Simulation summary

We ran r2SCAN+rVV10 on Hf(NMe2)4 adsorbed on GaN(0001), with three Cl for every four top Ga atoms (coverage 0.95 per nm², intact) (remark: the gap nearly closes, so it's sensitive to the cell and method; the slab has an unscreened polarization field) and found that its shortest nonbonded distance from Hf of the adsorbed species to Cl of the substrate surface is 4.26 Å and its largest adsorption-induced change in Hf-N bond length is 0.024 Å.